Computed values

[r²SCAN] 4H-carborundum, pair made of a N dopant on a C site and C on the Si site, 4H polytype, charge +1, Cs symmetry, local vibrational mode: the 3rd highest of 3, mostly of atoms other than the defect's C and N, in a phonon gap: share of the mode's kinetic energy (on a C 1.54 Å from the defect's C) = 0.39, share of the mode's kinetic energy (on a C 1.53 Å from the defect's C, the higher in share of 2 such) = 0.27, share of the mode's kinetic energy (on a C 1.53 Å from the defect's C, the lower in share of 2 such) = 0.03
[r²SCAN] monoclinic hafnium dioxide, pair made of an Y dopant on a Hf site and a C dopant on an O site, charge 0, at a 3-fold site of O, C1 symmetry, local vibrational mode: the only one: share of the mode's kinetic energy (on the defect's C) = 0.72, share of the mode's kinetic energy (on an O 1.48 Å from the defect's C) = 0.21
[r²SCAN] α-Al2O3 [R-3c], Ca on Al's site next to interstitial H, charge +1, C1 symmetry, local vibrational mode: the 2nd highest of 3, a bend or wag of H across its bond to O: share of the mode's kinetic energy (on the defect's H) = 0.97, angle of the motion from the c axis (for the defect's H) = 60 degrees
[r²SCAN] diamond cubic elemental silicon [Fd-3m], pair made of an interstitial Cl atom and a substitutional C dopant, charge -1, Cs but nearly C3v symmetry, local vibrational mode: the 2nd highest of 3: share of the mode's kinetic energy (on the defect's C) = 0.80, share of the mode's kinetic energy (on a Si 1.90 Å from the defect's C, the highest in share of 3 such) = 0.13, share of the mode's kinetic energy (on a Si 1.90 Å from the defect's C, the 2nd highest in share of 3 such) = 0.04, share of the mode's kinetic energy (on a Si 1.90 Å from the defect's C, the 3rd highest in share of 3 such) = 0.03, angle of the motion from a ⟨111⟩ direction (for the defect's C) = 20 degrees
[r²SCAN] wurtzite GaN [P63mc], Li on Ga's site next to interstitial Li, charge -1, Cs symmetry, local vibrational mode: the 2nd highest of 9 found about its light atoms, mainly a stretch of N-Li (remark: further local modes may be missing; may lie within the host's longitudinal optical band): share of the mode's kinetic energy (on an N 1.90 Å from the defect's Li) = 0.52, share of the mode's kinetic energy (on the defect's Li with the longer distance to its nearest N) = 0.14, share of the mode's kinetic energy (on an N 1.85 Å from the defect's Li) = 0.08
[r²SCAN] 2H-tungsten(IV) sulfide [P6_3/mmc], interstitial H atom, 2H polytype, at the measured lattice, charge -1, Cs symmetry, local vibrational mode: the 4th highest of 4, mostly of atoms other than the defect's H, in a phonon gap: share of the mode's kinetic energy (on an S 1.48 Å from the defect's H) = 0.74, share of the mode's kinetic energy (on the defect's H) = 0.02
[r²SCAN] bixbyite indium sesquioxide [Ia-3], pair made of a C dopant on an O site and a C dopant on an O site, charge +4, C1 symmetry, local vibrational mode: the 2nd highest of 6 found about its light atoms (remark: further local modes may be missing): share of the mode's kinetic energy (on the defect's C nearest to O) = 0.71, share of the mode's kinetic energy (on an O 1.34 Å from the defect's C, the higher in share of 2 such) = 0.14, share of the mode's kinetic energy (on an O 1.34 Å from the defect's C, the lower in share of 2 such) = 0.12, angle of the motion from a ⟨110⟩ direction (for the defect's C nearest to O) = 0 degrees
[r²SCAN] α-germanium, pair made of an interstitial H atom and a substitutional N dopant, at the measured lattice, charge 0, C3v symmetry, local vibrational mode: the highest of 4, mainly a stretch of N-H: share of the mode's kinetic energy (on the defect's H) = 0.93, share of the mode's kinetic energy (on the defect's N) = 0.07, angle of the motion from a ⟨111⟩ direction (for the defect's H) = 0 degrees
[r²SCAN] A-lanthanum(III) oxide, pair made of an interstitial H atom and an interstitial H atom, charge +2, at a 4-fold site of O, C1 but nearly Cs symmetry, local vibrational mode: the 5th highest of 6, shared by the defect's H and H: share of the mode's kinetic energy (on one of the defect's two H) = 0.80, share of the mode's kinetic energy (on the other of the defect's two H) = 0.17, angle of the motion from the c axis (for one of the defect's two H) = 28 degrees
[r²SCAN] wurtzite ZnO [P63mc], interstitial N, charge 0, Cs symmetry, local vibrational mode: the 2nd highest of 3, an asymmetric Zn-N-Zn stretch: share of the mode's kinetic energy (on the defect's N) = 0.91, share of the mode's kinetic energy (on a Zn 1.93 Å from the defect's N, the higher in share of 2 such) = 0.04, share of the mode's kinetic energy (on a Zn 1.93 Å from the defect's N, the lower in share of 2 such) = 0.03, angle of the motion from the c axis (for the defect's N) = 41 degrees
[r²SCAN] CuAu-I ordered InGaAs2 [P-4m2], vacancy of As next to interstitial H, In and Ga in alternate (001) planes (the real alloy is mostly random), charge 0, Cs symmetry, local vibrational mode: the highest of 3, mainly a stretch of Ga-H (remark: the structure may be metastable in r2SCAN): share of the mode's kinetic energy (on the defect's H) = 0.99, angle of the motion from the c axis (for the defect's H) = 55 degrees
[r²SCAN] InGaZnO4 (indium gallium zinc oxide) [P2/m], pair made of interstitial O and an interstitial H atom, Ga and Zn ordered in rows, charge +1, C1 symmetry, local vibrational mode: the 4th highest of 4, a bend or wag of H across its bond to O: share of the mode's kinetic energy (on the defect's H) = 0.83, share of the mode's kinetic energy (on an O 0.99 Å from the defect's H) = 0.06, share of the mode's kinetic energy (on an O 1.45 Å from the defect's O) = 0.05, share of the mode's kinetic energy (on the defect's O) = 0.04
[r²SCAN] β-trisilicon tetranitride, pair made of an interstitial H atom and a Ti dopant on a Si site, charge -1, Cs symmetry, local vibrational mode: the 6th highest of 8, mostly of atoms other than the defect's H, in a phonon gap: share of the mode's kinetic energy (on an N 2.12 Å from the defect's H) = 0.40, share of the mode's kinetic energy (on a nearby N, the higher in share of 2 such) = 0.12, share of the mode's kinetic energy (on a nearby N, the lower in share of 2 such) = 0.10, share of the mode's kinetic energy (on a Si 1.78 Å from the defect's H, the higher in share of 2 such) = 0.09, share of the mode's kinetic energy (on a Si 1.78 Å from the defect's H, the lower in share of 2 such) = 0.09, share of the mode's kinetic energy (on an N 2.06 Å from the defect's H) = 0.04
[r²SCAN] α-quartz silicon(IV) oxide [P3_221], interstitial B atom, charge +3, C2 symmetry, local vibrational mode: the highest of 4, in a phonon gap: share of the mode's kinetic energy (on an O 1.51 Å from the defect's B, the higher in share of 2 such) = 0.34, share of the mode's kinetic energy (on an O 1.51 Å from the defect's B, the lower in share of 2 such) = 0.34, share of the mode's kinetic energy (on the defect's B) = 0.17
[r²SCAN] C [Fd-3m], interstitial C next to interstitial H, charge -1, Cs symmetry, local vibrational mode: the 5th highest of 7 found about its light atoms, mostly of atoms other than the defect's H and C: share of the mode's kinetic energy (on a C 1.31 Å from the defect's C) = 0.53, share of the mode's kinetic energy (on a nearby C, the higher in share of 2 such) = 0.20, share of the mode's kinetic energy (on a nearby C, the lower in share of 2 such) = 0.15, share of the mode's kinetic energy (on the defect's H) = 0.07
[r²SCAN] zinc-blende ZnS, pair made of an interstitial H atom and a Na dopant on a Zn site, charge 0, C3v symmetry, local vibrational mode: the 2nd highest of 8, a bend or wag of H across its bond to S, 2-fold degenerate: share of the mode's kinetic energy (on the defect's H) = 0.90, share of the mode's kinetic energy (on an S 1.35 Å from the defect's H) = 0.07
[r²SCAN] 2H-tungsten(IV) selenide [P6_3/mmc], O dopant on a Se site, 2H polytype, at the measured lattice, charge 0, C3v symmetry, local vibrational mode: the 3rd highest of 3, mostly of atoms other than the defect's O, in a phonon gap: share of the mode's kinetic energy (on a W 2.07 Å from the defect's O, the highest in share of 3 such) = 0.22, share of the mode's kinetic energy (on a W 2.07 Å from the defect's O, the 2nd highest in share of 3 such) = 0.21, share of the mode's kinetic energy (on a W 2.07 Å from the defect's O, the 3rd highest in share of 3 such) = 0.19, share of the mode's kinetic energy (on a nearby Se) = 0.06
[r²SCAN] monoclinic ZrO2 [P21/c], C on O's site next to C on O's site, charge +4, at a 3-fold site of O, C1 symmetry, local vibrational mode: the highest of 3, shared by the defect's C and C: share of the mode's kinetic energy (on the other of the defect's two C) = 0.53, share of the mode's kinetic energy (on one of the defect's two C) = 0.46
[r²SCAN] CaF2 [Fm-3m], O on F's site next to a vacancy of F, charge 0, C2v symmetry, local vibrational mode: the highest of 3: share of the mode's kinetic energy (on the defect's O) = 0.73, share of the mode's kinetic energy (on a Ca 2.21 Å from the defect's O, the higher in share of 2 such) = 0.04, share of the mode's kinetic energy (on a Ca 2.21 Å from the defect's O, the lower in share of 2 such) = 0.04, angle of the motion from a ⟨110⟩ direction (for the defect's O) = 0 degrees
[r²SCAN] Cu2O [Pn-3m], N on O's site, charge -1, Td symmetry, local vibrational mode: the only one, 3-fold degenerate: share of the mode's kinetic energy (on the defect's N) = 0.79, share of the mode's kinetic energy (on a Cu 1.80 Å from the defect's N) = 0.04, share of the mode's kinetic energy (on a Cu 1.81 Å from the defect's N, the highest in share of 3 such) = 0.04, share of the mode's kinetic energy (on a Cu 1.81 Å from the defect's N, the 2nd highest in share of 3 such) = 0.04, share of the mode's kinetic energy (on a Cu 1.81 Å from the defect's N, the 3rd highest in share of 3 such) = 0.04
[r²SCAN] ZB gallium monoarsenide, pair made of a Si dopant on a Ga site and a Si dopant on an As site, charge 0, C3v symmetry, local vibrational mode: the highest of 4, shared by the defect's Si and Si: share of the mode's kinetic energy (on the other of the defect's two Si) = 0.52, share of the mode's kinetic energy (on one of the defect's two Si) = 0.46, angle of the motion from a ⟨111⟩ direction (for the other of the defect's two Si) = 0 degrees